| Formula | Space group | Case | Functional | Density of states N(E) averaged over approximately E_F ± 0.4 eV [states/eV per atom] | Largest atomic spin magnetic moment [Bohr magnetons] |
|---|---|---|---|---|---|
| FeSb | P63/mmc | spins alternating (0001) planes | r²SCAN | 0.758 | 2.124 |